Computed values

Within MACE-MPA-0 (machine-learned potential), TaNbCo4 (Cmc21) is found to have a cell volume per atom of 13 A^3/atom.